First-principles data

Calculations on the coherent twin boundary on (111) in ZnS (F-43m) (a rotation twin, under 2% tensile biaxial strain in the plane) with r2SCAN meta-GGA yield an expansion normal to the fault plane of 0.011 Å and a change in electron potential energy across the fault in the direction of the cation face of 0.024 eV.

With LAK on r2SCAN geometries, we obtain for an O atom (bonded to 3 Ga at 1.80 to 1.91 Å) in amorphous form of Ga₂O₃ (pristine structure from quench run 4) (remark: such values missed their lab check; a learned potential made the glass) a ¹⁷O QCC (C_Q) of 4.74 MHz.

Calculations on polar orthorhombic (Pca21) ZrO2 with Al on 6.25% of the cation sites and compensating vacancies on 1.56% of the O sites, with the dopants filling adjacent cation planes in turn, normal to the polar phase's b axis (stress-free, Zr30Al2O63 cell, single domain, axis 1 the long one and 3 along the polarization as counted from fluorite) with HSE06 hybrid DFT (remark: not checked against measurements) yield an elastic stiffness coefficient c44 (Voigt notation) of 76 GPa, an elastic stiffness coefficient c55 (Voigt notation) of 48 GPa and an elastic stiffness coefficient c66 (Voigt notation) of 93 GPa.

With r2SCAN+rVV10, we obtain for rutile TiO₂ with 1 Ti replaced by Sn in a supercell of 8 formula units (epitaxial (001) film, 0% in-plane biaxial strain, C2/m symmetry) (remark: not checked against measurements) a computed E_g of 2.3 eV.

Calculations on the reaction BF3* → BF2* + F* on Ru(0001) with rev-vdW-DF2 yield a TS B···F distance (bond cleavage) of 2.25 Å, a TS imaginary mode frequency with a frozen slab (absolute value) of 136 cm^-1, a Bader charge on the adsorbate in the transition state (net) of -0.69 e and a ZPE correction to the forward barrier of -0.06 eV.

With harmonic transition-state theory on optB88-vdW//rev-vdW-DF2, we obtain for the reaction Cu(iPr-amd)* → Cu(CH3CH(CH2)NC(CH3)NCH(CH3)CH3)* + H* on Al-terminated θ-CuAl2(001) precovered with 21.9 Cu per nm² (1.83 nm² cell, iPr-amd: N,N'-diisopropylacetamidinate) (remark: the same calculation in rev-vdW-DF2 missed its lab check on clean surfaces' barriers; the surface itself rearranges; counts from the reactant's rearranged layer; the top may be too high, as its layer is in a higher form than the reactant's; the layer is metastable; may be too fast, as any rise to the separated fragments isn't counted) a log₁₀ of the surface reaction probability per collision from the gas phase at 300 °C of 0.0.

Calculations on an Al atom (bonded to 4 As at 2.45 to 2.46 Å; 0.7 Å into the AlAs from the interface) in a stack of coherent epitaxial film of AlAs on the (001) surface of GaAs with PBEsol ΔSCF on HSE06 geometries (remark: atoms' shifts narrowly missed their lab check; one small model of the interface; the frozen core made Al's shifts 12% off in test molecules) yield a ΔE_B(Al 2p) referenced to the average line position inside the AlAs of -0.09 eV, an initial-state component of the aluminum 2p chemical shift from the mean peak position inside the AlAs of -0.06 eV and a final-state part of the Al 2p CLS (vs. AlAs interior mean) of -0.03 eV.

Calculations on the gas-phase ion-pair formation e⁻ + Ga(MeCp)Me2 → GaMe2⁺ + MeCp⁻ + e⁻ with B2GP-PLYP-D3(BJ)//ωB97X-D3(BJ) (remark: not checked against measurements) yield an E_th (thermochemical, 0 K) of 7.23 eV.

With DFT (PBEsol), we obtain for the band of the O-H stretch of OH bonded to Hf (the 2nd highest in wavenumber of 3 such; one mode per cell) at the reacting site before the step Hf-O-H* + SiCl4 → Hf-O-SiCl3* + HCl (earlier: HfCl4 binds at O-H and loses Cl as HCl, then H2O replaces the grafted group's Cl with OH, releasing HCl (three times)) on hydroxylated (101) face of α-cristobalite SiO₂ with 4.9 OH nm⁻² present as single silanols (1.6 nm² surface cell) (remark: not checked against measurements; rough, from few k-points) an infrared intensity per cell, sum of the two in-plane polarizations of 140 km/mol.

Calculations on the gas-phase ligand exchange Ru(C2H5)Cp(CO)2 + SiH2Cl2 → RuCpCl(CO)2 + SiH2ClCH2CH3 with r2SCAN-D4//ωB97X-D3(BJ) (remark: not checked against measurements; part of the path wasn't followed, so the barrier may be higher) yield an activation enthalpy ΔH‡ at 298 K for the singlet pathway from isolated reactants of 132.2 kJ/mol.

With PBEsol on rescaled r2SCAN geometries, we obtain for a free-standing 1.07 nm diameter [100] nanowire of Au (Fm-3m) (21 atoms per repeat) (remark: not checked against measurements) an excess energy with respect to bulk at 0 K of 0.542 eV per atom and an excess energy per unit nominal surface area at 0 K of 1.35 J/m^2.

With r2SCAN meta-GGA, we obtain for Si (Fd-3m) doped with 1.85 at.% substitutional Al (9.2×10²⁰ cm⁻³) (regularly spaced neutral dopants, constrained to the pristine r2SCAN cell, no SO coupling) (remark: the same calculation in HSE06 missed its lab check) a computed doped-minus-undoped band gap difference using the host-like band edges of -0.101 eV.

Calculations on the gas-phase dissociation ZnEt(OH) → ZnEt + OH with CCSD(T)//ωB97X-D3(BJ) (remark: not checked against measurements) yield a BDE at 0 K of 4.45 eV.

Calculations on the initial uptake of bis(ethylcyclopentadienyl)ruthenium after the inhibitor acetylacetone (enol) (100 Pa; a layer with a one-molecule gap in each cell wherever it stays) on bare Co(0001) vs. methylated amorphous SiO₂ standing in for SiOCH, σ(Si-CH₃) = 2.8 nm⁻², σ(OH) = 1.4 nm⁻² (under 10 Pa of precursor) with transition-state theory on optB88-vdW//r2SCAN+rVV10 (no better than guessing on published processes) (remark: r2SCAN+rVV10 missed its lab check on sticking probabilities; first steps on ideal surfaces, not a film's selectivity; one patch of a glass that a learned potential made; the slab may have a lower form; this approach missed its lab check on selectivity; uptake on Co(0001) may be too high; uptake on SiOCH may be too high) yield a log10(R_Co(0001)/R_SiOCH) for uptake at 250 °C of 13.7 and a log10(R_Co(0001)/R_SiOCH) for uptake at 350 °C of 10.7.

With r2SCAN+rVV10, we obtain for polar orthorhombic (Pca21) HfO2 with Y on 6.25% of the cation sites and F on 3.12% of the anion sites (stress-free, one quasi-random Hf30Y2O62F2 cell) (remark: not checked against measurements) an a lattice parameter of 5.249 Å, a unit-cell parameter b of 5.038 Å and a cell parameter c of 5.070 Å.

With transition-state theory on rev-vdW-DF2//r2SCAN+rVV10, we obtain for MoO2Cl2 adsorbed on bare Cu(111) (0.88 nm² cell, gas at 10 Pa) (remark: this method missed its lab check on desorption) a log10 θ_eq of the intact molecule at 250 °C, neglecting reactions of -5.0.

With transition-state theory on r2SCAN+rVV10 with RPBE's prefactor, we obtain for a Zr monomer on Co(0001) (remark: this method missed its lab check on barriers) a single-path hopping rate in the most favorable direction at 25 °C of 6.6e+09 s⁻¹, a single-path hopping rate in the most favorable direction at 100 °C of 2.1e+10 s⁻¹ and a single-path hopping rate in the most favorable direction at 250 °C of 7.7e+10 s⁻¹.

With RPBE, we obtain for a 5-atom Mg cluster on bare cubic TaN(100), distorted (unreacted with the surface) (remark: the same calculation in r2SCAN+rVV10 missed its lab check; a larger cell may hold a lower, longer shape; a soft, vacancy-free slab, unlike the real crystal) an energy of the heaped or upright form less the flat-lying form of 0.33 eV.

Calculations on the recoil ejection of O from the surface of bare α-Al2O3(1-102) (outermost surface O, 3-fold coordinated to Al, kicked straight out along the normal, lateral cell area 1.22 nm², 0 K) with HSE06 on r2SCAN geometries (remark: not checked against measurements) yield an unrelaxed binding energy of O (cost of removal as a neutral atom, all atoms fixed) of 9.17 eV.

Calculations on interstitial-type H defect near the boundary of non-crystalline Al₂O₃ on non-crystalline InGa₃Zn₂O₈ (amorphous InGa₃Zn₂O₈ layer, 1.3 Å away from interface 2, bonded to 1 oxygen when the charge is +1, and to 1 gallium and 1 indium when it is -1) with HSE06 hybrid DFT (remark: one site in one model; a metastable level; the glass itself may hold the carrier; not converged with the cell's size; its depth differs with its charge; this method missed its lab check) yield an E(0/-1) − E_V, with E_V of amorphous InGa₃Zn₂O₈ of 1.99 eV, a CTL (0/-1) depth below the a-InGa₃Zn₂O₈ CBM of 0.87 eV, an E(0/-1) − E_V, with E_V of amorphous Al₂O₃ of 1.61 eV and a CTL (0/-1) depth below the a-Al₂O₃ CBM of 3.83 eV.

Calculations on the gas-phase ion-pair formation e⁻ + Ga(tBu)2 → Ga(tBu)⁺ + tBu⁻ + e⁻ with B2GP-PLYP-D3(BJ)//ωB97X-D3(BJ) (remark: not checked against measurements) yield an E_th (thermochemical, 0 K) of 7.94 eV.

With r2SCAN meta-GGA, we obtain for N at the O position in bixbyite Y₂O₃ (most stable configuration of each charge state) (remark: not checked against measurements) a charge-state -1 relaxation volume, Fermi level pinned to the valence band edge of 4.0 Å³, a charge-state -1 relaxation volume, Fermi level pinned to the conduction band edge of -0.4 Å³, a biaxial strain coefficient of the defect formation energy ((001) plane, tensile positive), lowest value over all orientations, charge state -1, Fermi energy at the valence-band edge of -42 meV/%, a maximum dE_f/dε over defect orientations for biaxial tensile strain in the (001) plane, q = -1, E_F at the VBM of -32 meV/%, a dE_f/dε for uniaxial stress ∥ [110] (ε > 0 in tension, q = -1, E_F = E_VBM, min. over orientations) of -27 meV/% and a max. dE_f/dε over orientations (uniaxial stress ∥ [110], tensile ε > 0, q = -1, E_F = E_VBM) of -3 meV/%.

With r2SCAN+rVV10, we obtain for monoclinic P21/c HfO₂ with 12.5% cation-site Sc doping and 3.12% of O sites vacant for charge compensation (epitaxial constraint: polar phase (001), biaxial strain -2%, orientation of lowest energy for this phase, 1 SQS, Hf₂₈Sc₄O₆₂) an average dynamical charge of Sc, Born (transverse) of 3.88 e, an average dynamical charge of Hf, Born (transverse) of 5.08 e and an average dynamical charge of O, Born (transverse) of -2.55 e.

Calculations on Cl2 adsorbed on Si0.5Ge0.5(100)-(2×1), with one H on each dimer atom (coverage 0.82 per nm², reacted: split into Cl (on Ge) and Cl (on Si), 1 Cl-Cl bond opened) with ωB97M-V//r2SCAN+rVV10 (remark: not checked against measurements; one random arrangement of the alloy; other products may be lower) yield an adsorption energy of the reacted state relative to the gas-phase molecule (negative if exothermic) of -3.50 eV.

With LC-ωPBE-D3(BJ)/SMD//B3LYP-D4, we obtain for the Si-O bond-breaking reaction of water with the borosilicate glass model SiF₃-OB(OH)₂ in aqueous solution (3 additional explicit water molecules, pure water, associative mechanism) (remark: this method missed its lab check; in ωB97M-V/SMD it lies below a neighboring minimum, so is no barrier from that side) a Gibbs energy ΔG of transition state 2 (transfer of hydrogen) relative to the infinitely separated reactants at 25 °C of 0.6 kJ/mol and a relative Gibbs energy of TS4 (Si-O bond breaking, 25 °C, separated reactants set to zero) of 17.8 kJ/mol.

With r2SCAN meta-GGA, we obtain for a Ga atom (neighbours O at 1.84, 1.87 and 1.87 Å; nearest metal In at 3.03 Å; 1.81 Å from the defect) with the most spin in its sphere at an O vacancy (charge +1; the missing O was bonded to 2 Ga and 1 Zn; nearest metals Ga at 1.8 Å, Ga at 1.9 Å, Zn at 2.2 Å, Zn at 3.6 Å and Zn at 3.7 Å) in amorphous oxide with a metal composition of In:Ga:Zn = 1:4:1 (remark: not checked against measurements; a learned potential made the glass; this method's Ga and In couplings were 30 to 70% too small in two measured radicals; the isotropic part lacks core polarization; this form is never the stable one in HSE06) an A_iso(⁶⁹Ga) of 1345 MHz, a smallest-magnitude principal component of the ⁶⁹Ga HFC tensor of 1288 MHz, an intermediate-magnitude principal value of the ⁶⁹Ga hyperfine tensor of 1292 MHz and a ⁶⁹Ga hyperfine coupling A_zz (largest-magnitude principal value) of 1456 MHz.

With r2SCAN meta-GGA, we obtain for a random zinc-blende In0.25Ga0.75P alloy an a_0 of 5.565 Å, a mean Ga-P bond length of 2.375 Å and a mean In-P bond length of 2.524 Å.

Calculations on the reaction O-H* + MoO2Cl2 → O-MoO2Cl* + HCl at a full inhibitor layer of bis(dimethylamino)dimethylsilane (bound by SiMe2(NMe2)2 + H* → SiC4H12N* + C2H7N; 3.1 per nm²) on amorphous Ta₂O₅ film surface with an areal OH density of 4.7/nm² (surface cell area 1.27 nm²) with optB88-vdW//r2SCAN+rVV10 (remark: not checked against measurements; an unconfirmed saddle; one patch of a glass that a learned potential made; the slab has a lower form) yield a TS energy relative to separated reactants of 0.53 eV, a reaction barrier from the adsorbed state of 1.45 eV and an E_TS(inhibited) − E_TS(uninhibited), each at its best site of 1.78 eV.

With PBE0-D3(BJ)//ωB97X-D3(BJ), we obtain for the gas-phase dissociative electron attachment e⁻ + AlMe2(Me-amd) → AlMe2 + Me-amd⁻ (Me-amd: N,N'-dimethylacetamidinato) (remark: not checked against measurements) an E_th (thermochemical, 0 K) of 3.38 eV.

With CCSD(T)//ωB97X-D3(BJ), we obtain for the gas-phase dissociation AlCl2(OMe) → AlCl(OMe) + Cl (remark: not checked against measurements) a BDE at 0 K of 5.04 eV.

With HISS, we obtain for an interstitial O2 molecule in amorphous In-Zn oxide (In:Zn = 5:1) (at a site beside a void where it rests at charge 0 as a triplet O2 molecule, with O bonded to In at 2.37 Å, In at 2.44 Å, and O bonded to no metal, Fermi level at the conduction band minimum, against O2 gas) (remark: a learned potential made the glass; not checked against measurements, and a related check on crystals missed; without dispersion; one site in one model; includes a lasting rearrangement of the glass) a defect formation energy, q = -1 of 0.27 eV.

Calculations on the isolated neutral He–Cu diatomic system (lowest electronic state found, classical scattering, repulsive part of the potential, vs. center-of-mass energy) with scalar-relativistic r2SCAN (remark: not checked against measurements) yield a transport cross section at 100 eV of 1.15 Å², a transport cross section at 300 eV of 0.558 Å², a transport cross section at 1000 eV of 0.225 Å² and a transport cross section at 3000 eV of 0.0811 Å².